Computed values

r2SCAN+D3(BJ) run on NSe [C2/c, #15] finished: shortest distance from N to its first shell of neighbours = 1.784 Å, longest distance from N to its first shell of neighbours = 1.791 Å
GGA-PBEsol run on hexagonal Pd₂Ge [P6̄2m, #189] finished: phonon-limited resistivity at 300 K = 17 μΩ cm